bare (101) surface of anatase TiO₂, surface Ti atom (bonded to 5 O, and to Cl of the adsorbate; 0.8 Å below the adsorbate-free surface's top heavy atom; one of 2 alike) beside reacted SiHCl3 (split into Cl2HSi (on O and Ti) and Cl (on Ti)), coverage 0.86 per nm²; HSE06 ΔSCF on r2SCAN+rVV10 geometries (remark: its lab check passed, but had no case like this; other products may be lower; less sure for a transition metal in a compound); core-level Ti 2p3/2 binding-energy shift (relative to the substrate's own line) -0.22 eV
Ir(CH₂CHCH₂)(CO)₃* + O* → Ir(CH₂CCH₂)(CO)₃* + OH* over Ir(111) at an O precoverage of 7.4 per nm², 1.61 nm² cell; harmonic transition-state theory on rev-vdW-DF2 (remark: this method missed its lab check on clean surfaces' barriers; a ligand is bound by another atom than usual; an adsorbed state may be short-lived; the barrier may be far too high, as the path may not begin at the reactant's lowest pose; may be too fast, as any rise to the separated fragments isn't counted); log10 of the forward rate constant in s⁻¹ (200 °C, per site at unit coverages) -1.5; log10 of the forward rate constant in s⁻¹ (300 °C, per site at unit coverages) 1.2; log10 of the forward rate constant in s⁻¹ (400 °C, per site at unit coverages) 3.1